DFT results

With PET-OMAD-S (machine-learned potential), we obtain for LiPN2 (I-42d) an elastic constant C44 of 147.8 GPa, a Poisson's ratio (Hill average) of 0.203, a longitudinal speed of sound in a polycrystal of 9.517 km/s, a transverse speed of sound in a polycrystal of 5.809 km/s and an elastic Debye temperature of 906.8 K.
With DFT (PBEsol), we obtain for trigonal Ga$_{4}$Al$_{2}$P$_{5}$Sb (P3m1, #156) an elastic constant C44 of 33.96 GPa, a Poisson's ratio (Hill average) of 0.275, a Vickers hardness (empirical estimate) of 6.054 GPa, a longitudinal speed of sound in a polycrystal of 5.745 km/s, a transverse speed of sound in a polycrystal of 3.199 km/s and an elastic Debye temperature of 381.2 K.
Calculations on tetragonal Na$_{2}$ZnSnSe$_{4}$ (I$\bar{4}$2m, #121) with PET-OMat-S (machine-learned potential) yield an elastic constant C44 of 2.90 GPa, a highest zone-centre vibration of the computed cell of 230.9 cm⁻¹ and a Poisson's ratio (Hill average) of 0.400.
With PET-OMAD-S (machine-learned potential), we obtain for trigonal NaTlAg$_{2}$Te$_{2}$ (P$\bar{3}$m1, #164) an elastic constant C44 of 13.06 GPa, a Poisson's ratio (Hill average) of 0.304, a longitudinal speed of sound in a polycrystal of 2.682 km/s, a transverse speed of sound in a polycrystal of 1.424 km/s and an elastic Debye temperature of 158.1 K.
With PET-OMAD-S+D3(BJ) (machine-learned potential), we obtain for tetragonal ordered InAs$_{0.5}$P$_{0.25}$Sb$_{0.25}$ (I$\bar{4}$, #82) an elastic constant C44 of 33.23 GPa, a Poisson's ratio (Hill average) of 0.311, a Vickers hardness (empirical estimate) of 3.706 GPa, a longitudinal speed of sound in a polycrystal of 3.981 km/s, a transverse speed of sound in a polycrystal of 2.086 km/s and an elastic Debye temperature of 228.6 K.
Calculations on rhombohedral CaMnSi$_{2}$O$_{6}$ (R$\bar{3}$, #148) with PET-OMat-S (machine-learned potential) yield an elastic constant C44 of 30.86 GPa, a highest zone-centre vibration of the computed cell of 1041 cm⁻¹, a Poisson's ratio (Hill average) of 0.318, a longitudinal speed of sound in a polycrystal of 6.309 km/s, a transverse speed of sound in a polycrystal of 3.258 km/s and an elastic Debye temperature of 460.1 K.
Calculations on tetragonal ordered Cd$_{0.8}$Zn$_{0.2}$Se (I$\bar{4}$m2, #119) with Stillinger-Weber (force field) yield an elastic constant C44 of 33.29 GPa, a Poisson's ratio (Hill average) of 0.270, a longitudinal speed of sound in a polycrystal of 4.118 km/s, a transverse speed of sound in a polycrystal of 2.312 km/s and an elastic Debye temperature of 256.6 K.
Calculations on tetragonal KLiHgSe$_{2}$ (I$\bar{4}$m2, #119) with PET-OMAD-S (machine-learned potential) yield an elastic constant C44 of 4.44 GPa, a Poisson's ratio (Hill average) of 0.321, a longitudinal speed of sound in a polycrystal of 2.618 km/s, a transverse speed of sound in a polycrystal of 1.343 km/s and an elastic Debye temperature of 153.2 K.
With SevenNet-l3i5 (machine-learned potential), we obtain for Na6OTe2 (P-3m1) an elastic constant C44 of 14.98 GPa, a Poisson's ratio (Hill average) of 0.252, a longitudinal speed of sound in a polycrystal of 3.723 km/s, a transverse speed of sound in a polycrystal of 2.144 km/s and an elastic Debye temperature of 246.1 K.
Calculations on ScSbSe (I4/mmm) with PET-OMat-S (machine-learned potential) yield an elastic constant C44 of 19.32 GPa, a Poisson's ratio (Hill average) of 0.297, a longitudinal speed of sound in a polycrystal of 4.407 km/s, a transverse speed of sound in a polycrystal of 2.370 km/s and an elastic Debye temperature of 275.0 K.
With EAM (force field), we obtain for tetragonal Ti$_{4}$W (I4/m, #87) an elastic constant C44 of 88.38 GPa, a Poisson's ratio (Hill average) of 0.342, a longitudinal speed of sound in a polycrystal of 5.493 km/s, a transverse speed of sound in a polycrystal of 2.693 km/s and an elastic Debye temperature of 348.1 K.
Calculations on tetragonal MgLaRu$_{2}$Ge$_{2}$ (P4mm, #99) with PET-OMat-S (machine-learned potential) yield an elastic constant C44 of 18.99 GPa, a Poisson's ratio (Hill average) of 0.310, a longitudinal speed of sound in a polycrystal of 4.398 km/s, a transverse speed of sound in a polycrystal of 2.308 km/s and an elastic Debye temperature of 282.5 K.